Computed values

Q: What does HSE06 give for Zn3Fe2SiS8 (P21)?
A: The calculated bandgap is 2.41 eV.

Q: What does r2SCAN give for high boracite (Mg3B7O13Cl)?
A: The formation energy from the elements is -2.71 eV per atom.

Task: estimate the r2SCAN result for La2Sr3Sb4 (P2_1).
Answer: formation energy from the elements -1.37 eV per atom

Q: What does r2SCAN+U give for Mn20Li7O40 (Cm)?
A: The crystallographic density D_x is 4.28 g/cc and the energy above the lowest-energy combination of other phases is 30 meV/atom.

Task: estimate the r2SCAN+U linear response, Monte Carlo result for OsFeO4 (P2_12_12) (transition: Néel).
Answer: Néel temperature from linear-response theory 751 K

Q: What does r2SCAN give for Fe3VZrSc (P6_3mc)?
A: The bulk modulus K is 110 GPa.

Task: estimate the r2SCAN result for ScW2Re2C4 (P3m1).
Answer: formation energy from the elements -0.25 eV per atom

Q: What does r2SCAN give for GdFe5Al4 (Pmmm)?
A: The crystallographic density D_x is 6.26 g/cc, the energy above the lowest-energy combination of other phases is 246 meV/atom, the cohesive energy is 4.24 eV per atom and the DOS at E_F is 0.63 per eV per atom.

Task: estimate the r2SCAN result for WMoN4 (Imm2).
Answer: V/N 9.5 Å3/atom

Task: estimate the r2SCAN result for the (11-23) facet of GaMn3NbHf (P6_3mc).
Answer: surface formation energy 2.23 J/m²

Task: estimate the r2SCAN+rVV10 result for Sn2In2BaAs2 (R-3m).
Answer: bulk modulus K 48 GPa

Task: estimate the r2SCAN result for Mg6Sc5Ti7S24 (P-3m1).
Answer: calculated smallest direct band-gap energy E_g,dir 0.28 eV